Computed values

Crystal; Symmetry; Case; Theory; Result; experimental value
MnIn2; P4/mmm; -; PBEsol; formation energy from the elements 0.11 eV/atom; -
Pt₂NiCuAl₆; P3m1, #156; -; HSE06; mean atomic volume 15.1 Å³ per atom; -
TaSe₂; P-6m2, #187; +4.5% biaxial strain in the (0001) plane; r²SCAN+D3(BJ); computed band gap 0.00 eV; unstrained TaSe2 (2H, P63/mmc): band gap 0 eV (a metal, no gap)
MgAl₁₀O₁₆; R3m, #160; -; GW (G0W0@r²SCAN); computed minimum direct band gap 7.734 eV; -